First-principles data

Mo₃Al (Pm-3n), Nb substituting for Al
functional: optB86b-vdW on r²SCAN geometries
remark: not checked against measurements
Nb impurity formation energy, referenced to bulk Nb and bulk Al: 1.60 eV

TiB₂ (P6/mmm), Zn substituting for B
functional: RPBE on r²SCAN geometries
remark: not checked against measurements; may not be converged with the cell's size
Zn impurity formation energy, referenced to bulk Zn and bulk B: 4.16 eV

TiC (Fm-3m), interstitial N, preferred site, N from NH₃ with H₂ evolution
functional: r²SCAN+rVV10 on rescaled r²SCAN geometries
remark: not checked against measurements; the lowest interstitial has a host atom off its site, which may take a high barrier to reach; in the undisturbed crystal it would dissolve less, bind to vacancies much more strongly and perhaps move faster
solution energy without ZPE correction: 2.02 eV
solution energy with zero-point vibrational energy (ZPVE) evaluated at the r2SCAN level: 1.60 eV

Mo3Si (Pm-3n), K on Mo's site, rich limits set by the pure elements or spontaneous vacancies, ignoring other compounds
functional: PBEsol on r²SCAN geometries
remark: not checked against measurements
K impurity formation energy in the Mo-rich limit, referenced to bulk K: 6.32 eV
K impurity formation energy in the Si-rich limit, referenced to bulk K: 5.83 eV

Ti5Si3 (P63/mcm), interstitial Sb
functional: optB86b-vdW on r²SCAN geometries
remark: not checked against measurements; it pushes an atom of Si off its site
heat of solution of Sb from bulk antimony: 0.42 eV

OsAl (Pm-3m), Si substituting for Al
functional: RPBE on r²SCAN geometries
remark: not checked against measurements
Si impurity formation energy, referenced to bulk Si and bulk Al: -0.23 eV

NbAl₃ (I4/mmm), vanadium substituting for Al, most stable of the symmetry-inequivalent sites, chemical-potential limits from the pure elements or the onset of spontaneous vacancies, other compounds neglected
functional: r2SCAN
remark: not checked against measurements
V impurity formation energy in the Nb-rich limit, referenced to bulk V: 0.58 eV
V impurity formation energy in the Al-rich limit, referenced to bulk V: 1.22 eV

RuTi (Pm-3m), Au substituting for Ru
functional: PBEsol on r²SCAN geometries
remark: not checked against measurements
Au impurity formation energy, referenced to bulk Au and bulk Ru: 1.44 eV